First-principles data

rev-vdW-DF2 run on Sc2AlN3 in I4/mmm, no. 139, (110) facet, 4.4 Å thick finished: calculated band gap = 1.13 eV
DFT-PBE run on WMoO6 in Pc finished: lattice constant a = 7.422 Å, lattice constant b = 5.533 Å, lattice constant c = 5.583 Å, β of the conventional cell = 90.25 °